First-principles data

## hydroxylated monoclinic HfO2(-111), with 2.3 terminal OH and 2.3 bridging OH per nm², surface Hf atom (bonded to 7 O; 1.8 Å below the adsorbate-free surface's top heavy atom) beside intact adsorbed HfCl4, coverage 0.76 per nm²
r2SCAN+rVV10 results
remark: partly dissociated, with a bond stretched by over 18%; at best metastable, as a reacted form is lower; a bond of the surface opens
shortest bond length Hf-O: 2.06 Å
longest bond length Hf-O: 2.25 Å